rutile GeO2, germanium–oxygen divacancy, charge -1, spin 1/2, about Cs symmetry, nucleus: Ge with 6 O at 1.87 to 1.95 Å, 3.36 Å from the atom with the most spin; DD-PBE0 on HSE06 geometries (remark: the isotropic part lacks core polarization); isotropic hyperfine coupling A_iso of the ⁷³Ge nucleus 0.59 MHz; ⁷³Ge dipolar hyperfine constant T (A∥ = a_iso + 2T) -0.06 MHz
Ge, divacancy (V2), at the measured lattice, charge -2, spin 1, about C2h symmetry, nucleus: Ge with 4 Ge at 2.45 to 2.46 Å, 6.19 Å from the atom with the most spin, mean of 4 alike; r2SCAN on HSE06 geometries (remark: the ground state is unsure; probably depends on the cell's size; the isotropic part lacks core polarization); isotropic hyperfine coupling A_iso of the ⁷³Ge nucleus -5.16 MHz; ⁷³Ge dipolar hyperfine constant T (A∥ = a_iso + 2T) -0.41 MHz
zincblende SiGe, fluorine interstitial defect, an ordered alloy, charge 0, spin 1/2, about Cs symmetry, nucleus: Ge with 1 F at 2.20 Å and 3 Si at 2.36 Å, with the most spin; DD-PBE0 on HSE06 geometries (remark: this charge is never the stable one; the isotropic part lacks core polarization); isotropic hyperfine coupling A_iso of the ⁷³Ge nucleus -71.0 MHz; ⁷³Ge dipolar hyperfine constant T (A∥ = a_iso + 2T) -13.9 MHz